Calculated properties

zinc blende GaAs, V_Ga-O_As pair, charge -1, spin 1/2, about Cs symmetry, nucleus: As with 4 Ga at 2.45 to 2.47 Å, 4.16 Å from the atom with the most spin, mean of 2 alike, the lower in isotropic coupling's size of 2 such / r2SCAN on HSE06 geometries (remark: the isotropic part lacks core polarization; in a test radical the isotropic part was over 25% off the all-electron value) / ⁷⁵As isotropic hyperfine coupling constant a_iso: 9.71 MHz / axial hyperfine interaction parameter b for ⁷⁵As (where A∥ = a + 2b): 8.76 MHz